r2SCAN predicts that LaFeSiO5 (C2/c, No. 15) has a maximum local moment m_max of 3.71 μ_B, a net magnetization of 0.00 T and an E(lowest non-FM order) − E(FM) of -194 meV per magnetic atom.